We ran PBEsol on a (100)-oriented surface of tetragonal tantalum nitride (Ta4N5) (I4/m, tetragonal) (thickness t = 10.2 Å) and found that its surface energy is 2.30 J/m².

When monoclinic CoPd intermetallic (P21/m, monoclinic) is calculated with PET-OMat-S (machine-learned potential), the volume is 13.3 Å³ per atom.

When N_O (next to 3 Fe and 1 Zn) in rhombohedral zinc vanadium iron oxide (Zn2VFe3O8) (R-3m, rhombohedral) (1/16 substitution) is calculated with PBEsol (remark: doubtful), the lattice constant a is 5.807 Å, the lattice constant c is 14.29 Å, the mean distance from the doped site to its 4 nearest neighbours is 1.874 Å and the change in volume per atom is -4.924 %.

We ran r2SCAN on Ti_Y (site 2 of 3) in monoclinic Y5Ge2O12 (C2/m, monoclinic) (1/10 substitution) and found that its lattice constant a is 12.15 Å, its lattice constant b is 5.687 Å, its lattice constant c is 7.100 Å, its mean distance from the doped site to its 7 nearest neighbours is 2.103 Å and its change in volume per atom is -2.829 %.

We ran HSE06 on Cu_Ti^0 in tetragonal TiMoCu intermetallic (P4/nmm, tetragonal) (supercell size: 24 atoms, reference: pure elements) (remark: doubtful: it includes the strain energy of another functional's geometry) and found that its defect formation energy is 1.50 eV.

When a (001)-oriented surface of orthorhombic NbSn intermetallic (Cmcm, orthorhombic) (thickness t = 4.4 Å) is calculated with optB88-vdW, the work function is 4.39 eV.

We ran HSEsol+SOC on a (100)-oriented surface of tetragonal rubidium magnesium antimonide (RbMgSb) (P4/nmm, tetragonal) (thickness t = 12.1 Å) (remark: doubtful: it includes the strain energy of another functional's geometry) and found that its surface energy is 0.45 J/m².

When a vanadium substitutional on Mo in rhombohedral Ta3W3Mo intermetallic (R3m, rhombohedral) (1/4 substitution) is calculated with r2SCAN, the substitution energy is 0.31 eV.

We ran HSE06+BSE on hexagonal KAgLa2Cd2F12 (P-6, hexagonal) (remark: doubtful) and found that its binding energy of the lowest direct exciton is 1.768 eV and its refractive index at 589 nm with excitons is 1.614.

We ran HSEsol on a (0001)-oriented surface of hexagonal MoZn3 intermetallic (P63/mmc, hexagonal) (thickness t = 15.5 Å) and found that its calculated band gap is 0.00 eV.

When HfNbTaTiC4 (P-1) is calculated with MACE-MPA-0 (machine-learned potential), the shear modulus (Hill average) is 209.0 GPa, the Young's modulus (Hill average) is 510.4 GPa, the highest zone-centre vibration of the computed cell is 725.9 cm⁻¹, the energy of mixing from HfNbTi2C4 and HfNbTa2C4 in the C2/m structure is -16.14 meV/atom, the Poisson's ratio (Hill average) is 0.221 and the longitudinal speed of sound in a polycrystal is 7.619 km/s.

We ran HSE06 on a neutral Ca-on-Pd antisite (site 3 of 3) in Ca6Pd5Ag (Cmmm) (36-atom cell) and found that its density of states within about 0.4 eV of the Fermi level is 0.300 states/eV per atom.

When a (010)-oriented surface of monoclinic titanium hafnium molybdenum carbide (Ti2HfMoC4) (C2/m, monoclinic) (thickness t = 4.6 Å) is calculated with PBEsol, the density of states within about 0.2 eV of the Fermi level is 0.485 states/eV per atom.

We ran HSE06 on V_Zn^0 in tetragonal calcium gold zinc germanide (CaAuZn2Ge) (I4mm, tetragonal) (supercell size: 25 atoms, reference: pure elements) (remark: doubtful: it includes the strain energy of another functional's geometry) and found that its defect formation energy is 1.34 eV.

We ran PBEsol+DMFT on Si substituting for Al in MnCu2Al Heusler alloy (Fm-3m) (12.5% Si) and found that its largest lasting moment of a d shell in the paramagnet is 3.347 μB and its largest instantaneous moment of a d shell is 3.519 μB.

We ran PBEsol on monoclinic magnesium aluminum indium telluride (Mg2AlIn3Te8) (C2, monoclinic) and found that its hole mass (harmonic mean over directions) is 0.328 m_e and its energy of mixing from MgAl2Te4 and MgIn2Te4 in the Ama2 structure is 0.679 meV/atom.

We ran r²SCAN+D3(BJ)-ATM on orthorhombic zirconium copper phosphide (Zr2CuP) (Amm2, orthorhombic) and found that its density of states within about 0.4 eV of the Fermi level is 0.571 states/eV per atom.

When a (100)-oriented film of Pd8Ag intermetallic (approx. thickness: 8 Å, orientation: {110} (parent cubic basis), substitution: Pt for outermost Pd) is calculated with PBEsol, the work function is 5.41 eV.

We ran PBEsol on tetragonal FeCoPt4Ni4 intermetallic (P4mm, tetragonal) and found that its energy of formation is -0.07 eV per atom.

We ran PBEsol on a neutral O interstitial in Mg5Zn2In (Fmmm) (32-atom cell) and found that its density of states within about 0.4 eV of the Fermi level is 0.373 states/eV per atom.

We ran r2SCAN on Fe substituting for Ga in chalcopyrite AgGaSe2 (I-42d) (25% Fe) and found that its net spin moment of the cell is 5 μB and its largest spin moment on one atom is 3.685 μB.

We ran MACE-MPA-0 (machine-learned potential) on rhombohedral HgZn4Se2Te3 (R3m, rhombohedral) and found that its energy of formation is -0.47 eV per atom.

We ran PBEsol on a (11-20)-oriented film of MnFe2Co intermetallic (≈7 Å thick, Mn → Ni substitution at the outermost Mn sites) (remark: doubtful) and found that its net moment is 1.05 μB per atom.

We ran r2SCAN on Mg_Li in rhombohedral lithium iridium lead oxide (LiIrPb2O6) (R3, rhombohedral) (1/4 substitution) and found that its lattice constant a is 5.601 Å, its lattice constant c is 13.80 Å, its mean distance from the doped site to its 3 nearest neighbours is 2.085 Å and its change in volume per atom is -0.562 %.